Calculated properties

| Formula | Space group | Case | Theory | Remark | Result |
|---|---|---|---|---|---|
| Co₂ZrY | P4/mmm | (110) facet, 6.8 Å slab | r²SCAN | doubtful | vacuum work function 3.69 eV |
| Sc₂NO | R-3m | neutral boron interstitial defect (Bᵢ), 28-atom simulation cell | r²SCAN | - | DOS near E_F (about ±0.4 eV) 0.208 states/eV per atom |
| Ag₃SeF₂ | Immm | neutral selenium-site vacancy (VSe), 30-atom simulation cell, with respect to the elemental phases | BLYP | doubtful: it includes the strain energy of another functional's geometry | formation energy E_f -0.06 eV |
| Hf2Ni2GaBi | Fdd2 | As substituting for Bi, 1 in 4 | GGA-PBEsol | - | lattice parameter a 8.415 Å; b 8.425 Å; c-axis length 11.88 Å; average bond length at the dopant site (4 nearest neighbors) 2.517 Å; relative change in mean atomic volume -2.420 % |